formula; symmetry; system; theory; remark; result
Ba3Se4I2; C2/c; (001) surface, ending in half a plane of Se over I, from the bulk band edges; r2SCAN+rVV10; -; VBM depth below vacuum 5.73 eV
SrCaP2; P-62m; N on P's site, site 4h at 1/3 2/3 0.31; r2SCAN+rVV10 with HSE06 band edges; further charges may be stable; "zero-phonon line for electron capture in charge state +1 0.85 eV; lattice relaxation energy for electron capture by the +1 charge state 0.30 eV; mean phonon energy E_ph for capture of an electron by the +1 charge state 46 meV; Huang–Rhys factor (lower bound) for electron capture in the +1 charge state 6.6; classical CC-diagram barrier to nonradiative electron trapping by a defect of charge +1 0.25 eV; emission maximum assuming radiative electron capture by a center of charge +1 0.55 eV"
Yb2Pb; P63/mmc; (11-20) surface, ending in Yb2Pb over Yb2Pb; DFT-r2SCAN; -; surface formation energy 0.80 J/m²
Mo0.629W0.371Se2; R3m; random solid solution; DFT-HSE06; -; theoretical E_g 1.44 eV
silicon; -; Se_Si–Ga_Si pair; DFT-r2SCAN; -; charge-state transition level (1+/0) referenced to the VBM 0.62 eV
CsNdP4O12; P21; (10-1) surface, ending in half a plane of O over 2 O, half a plane of O and NdP; DFT-r2SCAN; -; surface formation energy 0.57 J/m²
Ca2MoO6Sc(0 0 1) surface; P21/c; outermost layer 2 O, subsurface ScMo, from the bulk band edges; DFT-HSE06; -; VBM depth below vacuum 4.58 eV
rhombohedral YOF; R-3m; interstitial Mo; DFT-HSE06; further charges may be stable; PL band width W(300 K) for hole capture by the +1 state 0.67 eV
α-quartz silica; P3221; K_i–C_Si pair; DFT-HSE06; the host may rearrange around C_Si–K_i(-1); "charge-state transition level (0/1-) referenced to the VBM 5.84 eV; charge-state transition level (0/1-) under the CBM 1.95 eV"
ordered Hf0.75Zr0.25O2; P-1; Mn_Hf, Wyckoff site 2i, x = 0.22, y = 0.21, z = 0.98; DFT-HSE06; -; "charge-state transition level (1+/0) referenced to the VBM 0.48 eV; charge-state transition level (1+/0) under the CBM 5.03 eV; charge-state transition level (0/1-) referenced to the VBM 1.74 eV; charge-state transition level (0/1-) under the CBM 3.77 eV; charge-state transition level (1-/2-) referenced to the VBM 2.66 eV; charge-state transition level (1-/2-) under the CBM 2.85 eV"
B33 HfPt; Cmcm; (001) surface, ending in HfPt over HfPt; DFT-r2SCAN; -; surface formation energy 2.18 J/m²
RuTaTe4; Pmn21; -; r2SCAN+rVV10; -; "interlayer d-spacing of the bulk 6.68 Å; closest interlayer contact distance 3.78 Å"